{"compound": "atomic O adsorbed on Ir(111) precovered with 2.9 CH2CHCH2 per nm²", "system": "1.03 nm² cell", "method": "rev-vdW-DF2", "shortest O–Ir bond length between adsorbate and surface [Å]": 2.07}